TiV2B (space group Cmcm) was studied in r²SCAN, where its mean Bader basin volume (Ti) equals 10.7 Å³, its mean Bader basin volume (V) equals 12.6 Å³ and its mean Bader basin volume (B) equals 12.8 Å³.

Within r2SCAN+U, sekaninaite (Al<sub>4</sub>Fe<sub>2</sub>Si<sub>5</sub>O<sub>18</sub>) is found to have a mean Bader basin volume (Fe) of 10.6 Å³, a mean Bader basin volume (Al) of 3.5 Å³, a mean Bader basin volume (Si) of 2.7 Å³ and a mean Bader basin volume (O) of 17.2 Å³.

Sn<sub>2</sub>InPt<sub>2</sub>RhY<sub>3</sub> (space group Amm2) was studied in r²SCAN, where its mean Bader basin volume (Y) equals 15.1 Å³, its mean Bader basin volume (Rh) equals 21.8 Å³, its mean Bader basin volume (Pt) equals 28.4 Å³, its mean Bader basin volume (In) equals 22.0 Å³ and its mean Bader basin volume (Sn) equals 23.2 Å³.

Pd<sub>12</sub>NbZr<sub>3</sub> (space group P4/mmm) was studied in r²SCAN, where its mean Bader basin volume (Zr) equals 12.4 Å³, its mean Bader basin volume (Nb) equals 13.5 Å³ and its mean Bader basin volume (Pd) equals 16.9 Å³.